DFT results

When the (001) monoclinic Ba3SrMg2Si4O14 surface [No. 8] is calculated with r²SCAN, the surface formation energy is 1.02 J/m^2.
When monoclinic SbTeSe3 [No. 11] is calculated with HSE06, intrinsic part, bands filled at 300 K, the HSE06 SHC is -8 ħ/e S/cm and the SHC for spin along the spin-current direction (HSE06) is 133 ħ/e S/cm.
We ran r²SCAN on pyrochlore Tl2Mn2O7 and found that its heat of formation is -1.48 eV atom⁻¹.
We ran r²SCAN on the (10-1) surface of Zr2Se3 [C2/m] and found that its E_vac − E_F is 4.01 eV.
When Cu2Sb [P4/nmm] is calculated with r2SCAN+rVV10, the calculated density is 8.66 g/cm3, the ΔE vs. competing phases is 23 meV/atom, the energy of cohesion is 3.66 eV atom⁻¹ and the density of states at the Fermi level is 0.26 per eV per atom. Experiment gives it a density of 8.339 g/cm³.
We ran r2SCANh, of the electrons alone, at long wavelengths on monoclinic CaLaMgTaO6 [No. 7] and found that its birefringence is 0.025 and its refractive index is 1.996.
We ran a learned potential, in random cells that it relaxed and DFT didn't on tetragonal Ga2AlSb3 [No. 119] (pair: Al Ga) and found that its MLIP ordering energy (MLIP-relaxed cells, no DFT relaxation) is 0.0 meV/atom.
When tetragonal Y2PbTe [No. 123] is calculated with r2SCAN+rVV10, the heat of formation is -1.21 eV atom⁻¹.